With GGA-PBEsol, we obtain for As_Se in Mg6S5Se (P3m1) (1 in 4) a cell parameter a of 4.019 angstrom, a unit cell dimension c of 19.86 angstrom, a mean distance between the dopant and its 4 nearest neighbours of 2.576 angstrom and a relative change in mean atomic volume of 0.152 %.
Calculations on CeCu2SiGe (I4mm) with GGA-PBEsol yield a N(E) within ~0.4 eV of EF of 1.121 states/eV per atom, a spin polarization near the Fermi level of 24.61 % and a largest atomic spin magnetic moment of 0.224 Bohr magnetons.
Calculations on InGaAl2P3As (Cm) with GFN1-xTB (tight binding) yield an average volume per atom of 23 Å³/atom.
With GGA-PBE, we obtain for the (11-20) surface plane of TaMoN2 (tantalum molybdenum nitride) (P63/mmc) (4.4 Å film) a N(E) within ~0.2 eV of EF of 0.805 states/eV per atom.
Calculations on YAl2InN4 (yttrium aluminum indium nitride) (Cmmm) with PW91 yield a max. Γ phonon freq. (computed cell) of 688.2 1/cm.
With GGA-PBE, we obtain for the (010) surface plane of intermetallic CoFe (Imma) (7.9 Å film) a magnetization M of 2.2 μB/atom.
With AM05, we obtain for the (100) surface plane of Ti2CSi (P21/m) (14.0 Å film) a work function φ of 3.3 eV.
Calculations on neutral v_Zn in cubic spinel zinc gallate (28-atom cell) with GGA-PBE yield a total magnetic moment per cell of 2 Bohr magnetons and a largest atomic spin magnetic moment of 0.484 Bohr magnetons.
With DFT-LDA, we obtain for the (11-20) surface plane of MgZnO2 (magnesium zinc oxide) (P-6m2) (3.5 Å film) an ionization potential (IP) of 4.9 eV.
With r²SCAN, we obtain for ScAlIn2O6 (scandium aluminum indium oxide) (R3) (remark: doubtful: it includes the strain energy of another functional's geometry) a mixing enthalpy with respect to R3 ScAl3O6 and R3 ScIn3O6 of 20.72 meV per atom.
With HSE03, we obtain for the (11-20) surface plane of SnGe4SeTe4 (R3m) (4.2 Å film) a calculated smallest valence-to-conduction band gap at the same k-point of 1.221 eV.
With PET-OMat-S (machine-learned potential), we obtain for Co2Cu2In3Al3 (Pm) a bulk modulus B of 98 GPa.
Calculations on Pt substituting for Ag in Y2CoAgSb2 (R3m) (14.3% Pt) with GGA-PBEsol yield a cell parameter a of 4.546 angstrom, a unit cell dimension c of 22.32 angstrom, a mean distance between the dopant and its 8 nearest neighbours of 2.822 angstrom and a relative change in mean atomic volume of -0.203 %.
With GGA-PBEsol, we obtain for a neutral Mo vacancy in TiNbMoSi6 (P2) (36-atom cell, from the pure elements) a ΔEf of 3.7 eV.
Calculations on Hg8SeS3Te4 (P3m1) with DFT-LDA yield a calculated band-gap energy of 0.0 eV.
With SCAN, we obtain for Ta5NbN3 (tantalum niobium nitride) (Cm) a N(E) within ~0.4 eV of EF of 0.350 states/eV per atom.
With r²SCAN, we obtain for a neutral Ga vacancy in NaGaSe2 (I4/mcm) (32-atom cell, from the pure elements) a ΔEf of 4.7 eV.
With r²SCAN, we obtain for C_N in wurtzite indium nitride (P63mc) (12.5% C) (remark: doubtful: the moment doesn't fit the electron count, so bands are partly filled on this k-mesh) a total magnetic moment per cell of 0.638 Bohr magnetons and a largest atomic spin magnetic moment of 0.175 Bohr magnetons.
Calculations on neutral v_Ta in θ-tantalum nitride (36-atom cell, Ta-rich) with r²SCAN yield a ΔEf of 3.7 eV.
Calculations on Si2CO2 (I-4m2) with HSE06@PBE yield a calculated band-gap energy of 3.9 eV.
Calculations on the (001) surface plane of intermetallic Co3Cu2 (Immm) (12.6 Å film) with vdW-DF-cx yield a work function φ of 4.3 eV.
Calculations on the (11-20) surface plane of wurtzite zinc telluride (P63mc) (6.4 Å film) with HSE06@PBE yield a conduction band minimum below the vacuum level of 3.3 eV. When ZnTe (F-43m) is measured, the electron affinity is 3.5 eV (approximate value).
With WC, we obtain for neutral C_i in fluorite-type lutetium dihydride (Fm-3m) (24-atom cell) a N(E) within ~0.4 eV of EF of 0.128 states/eV per atom.
Calculations on CrSeTe (P3m1) with GGA-PBEsol (remark: doubtful: it includes the strain energy of another functional's geometry) yield an E_form of -0.3 eV/atom.
Calculations on the (11-20) surface plane of wurtzite indium antimonide (7.0 Å film) with DFT-LDA yield an ionization potential (IP) of 5.0 eV. As measured, InSb (F-43m) has an ionisation energy of 4.77 eV (photothreshold).
Calculations on a 2D slab of germanium selenide with GGA-PBEsol yield an ionization potential (IP) of 4.2 eV.
With GGA-PBE, we obtain for the (110) surface plane of intermetallic CoRu (P4/mmm) (7.2 Å film) (remark: doubtful) a largest atomic spin magnetic moment of 1.072 Bohr magnetons.
With SevenNet-l3i5 (machine-learned potential), we obtain for the (010) surface plane of Hf2Ti2CN (Cmmm) (7.6 Å film) a γ_surf of 1.6 J/m².
With HSE, we obtain for the (11-20) surface plane of Sn2SeTe (R-3m) (4.3 Å film) a conduction band minimum below the vacuum level of 3.5 eV.
Calculations on the (010) surface plane of Cd2HgSTe2 (Imm2) (6.7 Å film) with r²SCAN yield a γ_surf of 0.3 J/m².
Calculations on the (100) surface plane of Y2Ni2Ge (yttrium nickel germanide) (Immm) (8.2 Å film) with r²SCAN yield a calculated band-gap energy of 0.0 eV.
Calculations on neutral v_Te in wurtzite magnesium telluride (P63mc) (36-atom cell, Te-rich) with GGA-PBEsol yield a ΔEf of 3.4 eV.